First-principles data

Within r2SCAN, contact part, AlFe14Ge in Cmmm (element: Fe) is found to have a Fermi-contact part of the iron hyperfine field (HFF) of 31.6 T. Within r2SCAN+rVV10, contact part, Sn16Zn15FeSb16As16 in P1 (element: Fe) is found to have a Fermi-contact part of the iron hyperfine field (HFF) of 4.4 T.